Simulation summary

Cu3La2NaP3 [P6_3/mmc, No. 194]
functional: r2SCAN
average volume per atom: 20 Å³ per atom

CdCl2-type Cl2Ni
functional: r²SCAN+U
G: 13 GPa
tensile modulus: 32 GPa